Calculated properties

We ran r2SCAN+rVV10 on the reaction O(surface) + Cl2(g) → 2 Cl(surface) + 1/2 O2(g) on initially bare m-ZrO2(-111) after substitution of 1.5 O/nm² by 2 Cl per O removed (1.33 nm² cell) (remark: not checked against measurements) and found that its mean ΔE_rxn from zero up to this coverage is -1.78 eV.

We ran rev-vdW-DF2//r2SCAN+rVV10 on the reaction OH(surface) + HBr(g) → Br(surface) + H2O(g) on hydroxylated α-Al2O3(0001), with 15.3 bridging OH per nm², after replacing 10.2 OH per nm² by Br (1.37 nm² cell) (remark: not checked against measurements; a rebuilt layer, which a real surface needn't reach) and found that its mean ΔE_rxn from zero up to this coverage is 0.46 eV and its interval-averaged reaction energy (coverage from 5.1/nm² to the current coverage) is 0.56 eV.

We ran RPBE//r2SCAN+rVV10 on the reaction 1/2 S2(g) → S(surface) on S/Al(110) with 2.2 S atoms nm⁻² adsorbed on the originally clean surface (0.90 nm² cell) (remark: r2SCAN+rVV10 missed its lab check) and found that its mean ΔE_rxn from zero up to this coverage is -2.03 eV and its interval-averaged reaction energy (coverage from 1.1/nm² to the current coverage) is -1.90 eV.

We ran RPBE//r2SCAN+rVV10 on the reaction N(surface) + 3/2 F2(g) → 3 F(surface) + 1/2 N2(g) on reconstructed bare β-Si3N4(0001) after substitution of F for N (4.0 N sites per nm², 3 F per site) (1.50 nm² cell) (remark: not checked against measurements; a rebuilt layer, which a real surface needn't reach; its edge-sharing tetrahedra may be unusually reactive) and found that its mean ΔE_rxn from zero up to this coverage is -12.69 eV.

When the reaction OH(surface) + 1/2 F2(g) → F(surface) + 1/2 O2(g) + 1/2 H2(g) on α-cristobalite SiO2(101) bearing 4.9 single silanols per nm², after substitution of 1.2 OH per nm² by F (1.63 nm² cell) is calculated with HSE06//r2SCAN+rVV10 (remark: not checked against measurements), the mean ΔE_rxn from zero up to this coverage is -0.67 eV.

We ran RPBE//r2SCAN+rVV10 on the reaction H(g) → H(surface) on H/Pd(111) with 15.3 H atoms nm⁻² adsorbed on the originally clean surface (0.79 nm² cell) (remark: r2SCAN+rVV10 missed its lab check; its electronic state is in doubt; r2SCAN+rVV10's magnetism here may be an artefact) and found that its mean ΔE_rxn from zero up to this coverage is -2.59 eV.

We ran rev-vdW-DF2//r2SCAN+rVV10 on the reaction O(surface) + 1/2 S2(g) → S(surface) + 1/2 O2(g) on S-substituted amorphous HfO2 (10.0 O/nm² replaced, initially bare surface) (1.20 nm² cell) (remark: not checked against measurements; a rebuilt layer, which a real surface needn't reach; one patch of a glass that a learned potential made; the slab may be too thin) and found that its mean ΔE_rxn from zero up to this coverage is 2.17 eV.

When the reaction HBr(g) → Br(surface) + 1/2 H2(g) on initially bare Si(100), with buckled dimers (p(2×2)), after adsorbing 8.5 Br per nm² (1.18 nm² cell) is calculated with r2SCAN+rVV10 (remark: this method missed its lab check on metals; a rebuilt layer, which a real surface needn't reach), the mean ΔE_rxn from zero up to this coverage is -1.49 eV.